Calculated properties

With DFT (r2SCAN), we obtain for CrOsO₆ [P4/mbm, No. 127] (+1% isotropic strain within the (001) plane) a strain-induced change in total energy of 1.740 meV per atom and an average in-plane stress (σxx + σyy)/2 (tensile > 0) of 2.618 GPa.